Simulation summary

Compound & Space group & Case & Method & Remark & Result \\
\hline
a Si dangling bond (backed by three Si) with added H near the interface of Si2N2O on Si(001) & - & 1.0 Å into the Si from interface 2 & r2SCAN & one site in one model; a lower structure may be missing; the same calculation in HSE06 missed its lab check & E$_b$ (positive if bound) vs. H_i at a depth of 8.4 Å in Si, at E$_F$ = E$_v$(Si) 1.99 eV; hydrogen binding energy relative to its interstitial position 8.4 Å into the silicon (Fermi energy at the centre of the Si band gap, positive if favourable) 2.37 eV; binding energy E$_b$ vs. H_i located 8.4 Å into the Si (E$_F$ at the Si CBM, positive = bound) 2.34 eV \\
a-In–Ga–Zn–O with cation ratio In:Ga:Zn = 1:1:2 & - & Ga atom (bonded to 4 O; 2.80 Å from the defect) at an O vacancy (charge +2; the missing O was bonded to 1 In, 1 Ga and 2 Zn; nearest metals Zn at 2.4 Å, In at 2.4 Å, Zn at 2.6 Å, Ga at 2.8 Å and Ga at 3.6 Å) & HSE06 on r2SCAN geometries & such values missed their lab check; a learned potential made the glass; includes a lasting rearrangement of the glass & ⁷¹Ga NMR quadrupolar coupling parameter C_Q 30.0 MHz \\
isolated system of one neutral cadmium atom and one neutral iodine atom & - & lowest electronic state found, head-on collision, vs. center-of-mass energy & scalar-relativistic ωB97M-V & not checked against measurements & closest-approach distance at 1 eV 2.134 angstrom; closest-approach distance at 3 eV 2.009 angstrom; closest-approach distance at 10 eV 1.788 angstrom; closest-approach distance at 30 eV 1.533 angstrom; closest-approach distance at 100 eV 1.244 angstrom; closest-approach distance at 300 eV 0.996 angstrom \\
wurtzite AlN containing 4.17 at.% indium relative to total cations & - & zero external stress, random alloy modelled by one Al$_{46}$In$_2$N$_{48}$ SQS, no domain walls & PBEsol & not checked against measurements & stiffness coefficient C11 368 GPa; stiffness coefficient C12 134 GPa; stiffness coefficient C13 106 GPa; stiffness coefficient C33 350 GPa; stiffness coefficient C44 107 GPa \\
hydroxylated (0001) surface of α-Al$_2$O$_3$ with a bridging OH density of 15.3 nm⁻² & - & Hf atom (in Cl2HHfO; bonded to O and 2 Cl, and to 3 O of the surface) of the adsorbed product of the step O-HfCl3* + H2O → O-HfCl2(OH)* + HCl (earlier: HfCl4 binds at O-H and loses Cl as HCl), coverage = 0.73/nm2 & r2SCAN ΔSCF on r2SCAN+rVV10 geometries & its lab check passed, but had no case like this; its calibration, in a metal, may not carry over; the product may have lower forms; less sure for a transition metal in a compound & Hf 4f7/2 XPS peak position on a binding-energy scale zeroed at the adsorbate-free surface's vacuum level and calibrated with one measured line 20.90 eV \\
AlI3* + RhCl3* → AlClI3* + RhCl2* step on the (110) surface of RhAl with mixed Al/Rh termination & - & - & optB88-vdW//rev-vdW-DF2 & this method puts whole depositions too far uphill & reaction energy E$_{rxn}$, non-interacting separate adsorbates -0.57 eV \\
perovskite-type CdTiO$_3$ & - & stress-free, space group Pna21, pseudocubic axes a ≤ b ≤ c & r2SCAN+rVV10 & - & cell parameter a 3.785 angstrom; b-axis lattice constant 3.785 angstrom; lattice parameter c 3.814 angstrom; volume per f.u. 54.62 Å³ \\
vapor-phase oxidative addition (OA) step Pt(CH$_3$)$_2$ + SiH$_2$Cl$_2$ → Pt(SiH$_2$Cl)(CH$_3$)$_2$Cl & - & - & transition-state theory with Eckart tunneling on ωB97M-V//ωB97X-D3(BJ) & this method missed its lab check on rates; overstated, as the saddle lies below the reactants; may be far slower at low pressure & log10 of the ratio of reaction rate to collision rate at 100 °C in the high-pressure limit 0.0; log10 of the ratio of reaction rate to collision rate at 200 °C in the high-pressure limit -0.4; log10 of the ratio of reaction rate to collision rate at 300 °C in the high-pressure limit -1.2; log10 of the ratio of reaction rate to collision rate at 400 °C in the high-pressure limit -1.8 \\
the gas-phase reaction [ZnH(OiPr)]2 → 2 ZnH(OiPr) & - & - & CCSD(T)//PBE0-D3(BJ) & not checked against measurements & dissociation enthalpy at 298 K 184.8 kJ mol⁻¹ \\
freestanding (110)-oriented tetragonal HfO$_2$ (P42/nmc) thin film with a thickness of 6 cation layers & - & indexing cell 3.6 Å × 3.6 Å × 5.2 Å, O-to-NH substitution density of 1 per 26 Å² per side & PBEsol on r2SCAN+rVV10 geometries & not checked against measurements; the film left that phase as it relaxed, and what it became depends on the search & surface excess energy per unit area, averaged over the top and bottom surfaces and referenced to the crystal and free NH$_3$ and H$_2$O at 0 K 1.998 J m-2; energy above the monoclinic bulk (space group P21/c), with NH$_3$ and H$_2$O referenced to the free molecules at 0 K 675.2 meV per cation \\
amorphous SiO$_2$ surface carrying 4.1 × 10¹⁴ OH/cm² & - & band of the bend of OH bonded to Si (mixed with the Si-O stretch of OH bonded to Si; 3 modes per cell) at the reacting site after the step O-H* + O-HfCl3* → (O)2HfCl2* + HCl (earlier: HfCl4 binds at O-H and loses Cl as HCl), computational cell 1.5 nm² in area & PBEsol & such values missed their lab check in r2SCAN+rVV10; one small patch, and a learned potential made the glass; the product may have lower forms; less sure, as it couples to atoms that were held & mean harmonic wavenumber weighted by IR intensity 852 cm-1 \\
IGZO & P2/m & W$_{In}$–Va$_{Ga}$ pair, Ga and Zn ordered in rows, charge +2, spin 1, on the In site with 6 O at a mean 2.19 Å, about C1 symmetry, nucleus: Ga with 5 O at 1.82 to 2.16 Å, 2.16 Å from the atom with the most spin & PBEsol on HSE06 geometries & - & ⁶⁹Ga quadrupole coupling constant -11.8 MHz; Voronoi spin population of the atom -0.007 electrons \\
Ir on W's site in free-standing monolayer 2H-WSe2 & - & - & dielectric-dependent range-separated hybrid r2SCAN & - & favoured charge state q for E$_F$ in the middle of the gap 0.00 e; q$_{max}$ (stable charge states) 1 e; q$_{min}$ (stable charge states) -1 e \\
a-In–Ga–Zn–O with cation ratio In:Ga:Zn = 2:1:2 & - & O atom (bonded to 4 In and 1 Zn; 3.53 Å from the defect) at an O vacancy holding one H (charge +1; as H on metal; the missing O was bonded to 2 Ga and 1 Zn; nearest metals Ga at 1.8 Å, Zn at 2.1 Å, Ga at 2.3 Å, Zn at 2.9 Å and In at 3.2 Å) & HSE06 on r2SCAN geometries & such values missed their lab check; a learned potential made the glass; the sign means little, as η is near 1 & ¹⁷O C_Q 1.83 MHz \\
second intermediate in the aqueous oxidation of the Si-Sn bond of Si(OH)3-SnH3 (a cluster model of SiGeSn) by peracetic acid & - & 3 further explicit waters, etchant at 1 mol/L, multistep oxidation; at this point: with the bond broken and a new group on the center & ωB97M-V/SMD//B3LYP-D4 & - & partial charge on the central Si from IAO population analysis 1.96 e; q$_{IAO}$(leaving Sn) 0.01 e \\
bare W(110) surface & - & C atom (in C2H6N; bonded to 3 H and N; one of 2 alike) of the adsorbed product of the step SiMe3* → SiMe2* + Me* (earlier: SiMe3(NMe2) dissociates at its bond to NMe2), coverage = 0.88/nm2 & RPBE ΔSCF on r2SCAN+rVV10 geometries & its lab check passed, but had no case like this; the product may have lower forms & E$_B$(C 1s) (E$_F$ = 0, calibrated to one experimental line) 285.32 eV \\